First-principles data

Crystal, Space group, Theory, Remark, "E_mix (ref. InSc3Ag2 and InTi3Ag2, both P4/mmm) [meV atom⁻¹]"
InScTi2Ag2, #107, r2SCAN, doubtful: the cell and its end members may not have kept one structure, 35.17